Simulation summary

| Compound | Symmetry | Functional | Result |
|---|---|---|---|
| GaHfSe3 | P3m1, trigonal | r²SCAN+rVV10 | D_calc 6.41 g cm⁻³; signed distance to the hull of all other phases (positive above) 2 meV per atom; cohesive energy 4.76 eV atom⁻¹ |
| TlCuThSe3 | Cmcm, orthorhombic | r²SCAN | calculated VBM–CBM gap 2.02 eV |